{"formula": "Mg2Rh3In", "sg": "Cmmm", "case": "(010) surface, 13.2 Å film", "xc": "r²SCAN+D3(BJ)", "surface energy [J/m²]": 2.20}
{"formula": "Na₄TlI₅", "sg": "Immm", "case": "(100) slab, slab thickness = 9.1 Å", "xc": "HSE06", "surface energy [J/m²]": 0.17}
{"formula": "Pd₂AuAg₂In₂", "sg": "C2/m", "case": "(100) slab, slab thickness = 4.6 Å", "xc": "r²SCAN", "surface energy [J/m²]": 0.96}
{"formula": "RbLi₂BiCl₆", "sg": "R3̄", "case": "(112̄0) slab, slab thickness = 13.1 Å", "xc": "HSE06", "remark": "doubtful: it includes the strain energy of another functional's geometry", "surface energy [J/m²]": 0.15}
{"formula": "YRhGe", "sg": "Pnma", "case": "(110) slab, slab thickness = 5.4 Å", "xc": "MACE-MPA-0 (machine-learned potential)", "surface energy [J/m²]": 1.42}
{"formula": "Y2CuSe", "sg": "Cmcm", "case": "(100) surface, 11.6 Å film", "xc": "r²SCAN", "surface energy [J/m²]": 1.25}
{"formula": "MgLa₂Co₂", "sg": "Immm", "case": "(010) slab, slab thickness = 11.4 Å", "xc": "r²SCAN", "surface energy [J/m²]": 0.88}
{"formula": "RhPt₈Al₂", "sg": "C2/m", "case": "(100) slab, slab thickness = 13.3 Å", "xc": "HSE12s", "remark": "doubtful: it includes the strain energy of another functional's geometry", "surface energy [J/m²]": 2.08}
{"formula": "Zr₃Ag₅", "sg": "P4/mmm", "case": "(110) slab, slab thickness = 7.1 Å", "xc": "GGA-PBEsol", "surface energy [J/m²]": 1.43}
{"formula": "HfZrMoZn", "sg": "P4mm", "case": "(110) slab, slab thickness = 7.1 Å", "xc": "r²SCAN", "surface energy [J/m²]": 2.01}
{"formula": "Mg₂PtSn", "sg": "P4/mmm", "case": "(110) slab, slab thickness = 4.4 Å", "xc": "GGA-PBEsol", "surface energy [J/m²]": 0.92}
{"formula": "YPdAs", "sg": "P6₃mc", "case": "(112̄0) slab, slab thickness = 4.3 Å", "xc": "GGA-PBEsol", "surface energy [J/m²]": 1.28}
{"formula": "Ba2YTaO6", "sg": "I4/m", "case": "(100) surface, 5.9 Å film", "xc": "HSE06", "surface energy [J/m²]": 0.97}
{"formula": "V2NbTa2C5", "sg": "I4/mmm", "case": "(110) surface, 6.5 Å film", "xc": "PET-OMat-S (machine-learned potential)", "surface energy [J/m²]": 1.10}
{"formula": "Fe₄Ni", "sg": "R3̄m", "case": "(101̄1) slab, slab thickness = 4.2 Å", "xc": "r²SCAN", "surface energy [J/m²]": 2.38}
{"formula": "Nb₂VMo", "sg": "Fm3̄m", "case": "(110) slab, slab thickness = 6.7 Å", "xc": "SevenNet-0 (machine-learned potential)", "surface energy [J/m²]": 2.67}
{"formula": "LaIrIn2", "sg": "Cmcm", "case": "(001) surface, 16.3 Å film", "xc": "SevenNet-l3i5 (machine-learned potential)", "surface energy [J/m²]": 0.72}
{"formula": "Ru₄Ni", "sg": "Immm", "case": "(001) slab, slab thickness = 13.1 Å", "xc": "SOGGA", "remark": "doubtful: it includes the strain energy of another functional's geometry", "surface energy [J/m²]": 3.28}
{"formula": "ScZrSi", "sg": "P4/nmm", "case": "(100) surface, 8.0 Å film", "xc": "SOGGA", "remark": "doubtful: it includes the strain energy of another functional's geometry", "surface energy [J/m²]": 1.73}
{"formula": "HfTi₂C₂N", "sg": "P3m1", "case": "(112̄0) slab, slab thickness = 6.2 Å", "xc": "r²SCAN", "surface energy [J/m²]": 3.45}
{"formula": "La₂IrRhB₂N₂", "sg": "P4̄m2", "case": "(001) slab, slab thickness = 7.5 Å", "xc": "optB88-vdW", "remark": "doubtful: it includes the strain energy of another functional's geometry", "surface energy [J/m²]": 1.20}
{"formula": "K₂MgCoH₆", "sg": "P3̄m1", "case": "(112̄0) slab, slab thickness = 5.7 Å", "xc": "PET-OMat-S (machine-learned potential)", "surface energy [J/m²]": 0.16}
{"formula": "LaSeCl", "sg": "Pnma", "case": "(100) slab, slab thickness = 18.8 Å", "xc": "HISS", "remark": "doubtful: it includes the strain energy of another functional's geometry", "surface energy [J/m²]": 0.72}
{"formula": "BaZnCl₄", "sg": "Pbcn", "case": "(001) slab, slab thickness = 10.2 Å", "xc": "r²SCAN+D4", "surface energy [J/m²]": 0.28}